Simulation summary

low-density amorphous InGaZnO4 (5.53 g/cm³), In atom (bonded to 6 O; 3.55 Å from the defect) at interstitial H (charge +1; as a hydroxyl; nearest metals Zn at 2.3 Å, Zn at 2.4 Å, In at 2.5 Å, Ga at 2.7 Å and Ga at 3.4 Å) | r²SCAN (remark: such values missed their lab check, which had only other elements; a learned potential made the glass) | quadrupole coupling C_Q of ¹¹⁵In 161 MHz | field-gradient asymmetry η 0.45